Within r²SCAN on HSE06 geometries, the complex formed by Mn substituting for Ga and Ge substituting for Ga in GaN (charge +1, spin 2, about C1 symmetry, nucleus: Ga with 4 N at 1.93 to 1.98 Å, 3.18 Å from the atom with the most spin) (remark: the isotropic part lacks core polarization; in a test radical the isotropic part was over 25% off the all-electron value) is found to have a ⁶⁹Ga isotropic hyperfine coupling of 21.1 MHz and a ⁶⁹Ga anisotropic hyperfine parameter b (A∥ = a + 2b) of 1.04 MHz.